Task: estimate the HISS result for an O vacancy with added H and OH near the interface of nitrided SiO2 on the polar faces of 4H-SiC (0.9 Å into the amorphous SiO2 from interface 1, the Si face, (0001), of 4H-SiC against nitrided SiO2) (remark: one site in one model; a lower structure may be missing; not checked against measurements).
Answer: passivation reaction energy (negative if exothermic) exchanging atoms with H2 molecules and O2 molecules (Fermi level at mid-gap of 4H-SiC) -4.86 eV and passivation reaction energy (negative if exothermic) from H2O (Fermi level at mid-gap of 4H-SiC) -2.10 eV

Q: What does r2SCAN meta-GGA give for a regular Si-Si bond with added H and OH near the interface of Si4O5N2 on Si(001) (1.0 Å into the Si from interface 1) (remark: one site in one model; a lower structure may be missing; not checked against measurements)?
A: The passivation energy with atoms taken from or released to H₂ and O₂ molecules, EF at mid-gap of Si (negative exothermic) is -3.27 eV and the passivation reaction energy (negative if exothermic) from H2O (Fermi level at mid-gap of Si) is -0.79 eV.